First-principles data

[r2SCAN] Hf2TiW3 in P63/mmc, (0001) surface: vacuum work function = 2.82 eV
[r2SCAN] Cr2B in Fddd, (013) surface: vacuum work function = 4.66 eV [observed: Cr2B (Fddd): work function = 2.46 eV (extrapolated to 0 K from linear high-temperature dependence)]
[r2SCAN] tungsten triboride in P63/mmc, No. 194, (10-12) surface plane: vacuum work function = 5.84 eV
[r2SCAN] CoSc3Sb2 in Pnma, No. 62, (100) surface plane: vacuum work function = 3.87 eV
[r2SCAN] Ta6BCN in P312, (2-1-12) surface: vacuum work function = 3.81 eV
[r2SCAN] AlRe4V3 in I4/mmm, No. 139, (114) surface plane: vacuum work function = 4.93 eV
[r2SCAN] Pr2Tm3Ru2 in C2/c, (111) surface: vacuum work function = 2.78 eV
[r2SCAN] Ru5WZr2B2 in P4/mbm, No. 127, (311) surface plane: vacuum work function = 4.29 eV
[r2SCAN] RhZr2N2Se2 in R-3m, (10-17) surface: vacuum work function = 4.70 eV
[r2SCAN] MgIr2PtGe2 in Pnma, (102) surface: vacuum work function = 4.22 eV
[r2SCAN] NiFe3Zr2 in R-3m, No. 166, (20-25) surface plane: vacuum work function = 3.82 eV
[r2SCAN] Cu5Pt8Li2 in P2/m, No. 10, (001) surface plane: vacuum work function = 5.66 eV
[r2SCAN] Ga6Pt7Ca4 in Im-3m, No. 229, (211) surface plane: vacuum work function = 3.43 eV
[r2SCAN] La3Th2Ge3 in P63/mcm, (10-11) surface: vacuum work function = 2.90 eV
[r2SCAN] Sc2Zr2Tl4C3 in P-3m1, (0001) surface: vacuum work function = 3.99 eV
[r2SCAN+rVV10] Y7N6F2 in R-3m, No. 166, (0001) surface plane: vacuum work function = 2.43 eV
[r2SCAN] Mn3Pt7Au2 in C2221, (021) surface: vacuum work function = 5.09 eV
[r2SCAN] zirconium diarsenide in I4/mcm, No. 140, (312) surface plane: vacuum work function = 4.63 eV
[r2SCAN] In2Hf2C in R-3m, No. 166, (0001) surface plane: vacuum work function = 4.16 eV
[r2SCAN] Co4FeGe in Cmme, No. 67, (001) surface plane: vacuum work function = 4.54 eV
[r2SCAN] Tc3W2 in P42/mnm, No. 136, (001) surface plane: vacuum work function = 4.67 eV
[r2SCAN] ReTa2N in R-3m, No. 166, (10-17) surface plane: vacuum work function = 4.21 eV
[r2SCAN] TaSiP in P4/nmm, (001) surface: vacuum work function = 5.40 eV
[PBEsol] TaHf4N4H in I4/m, No. 87, (100) surface plane: vacuum work function = 2.83 eV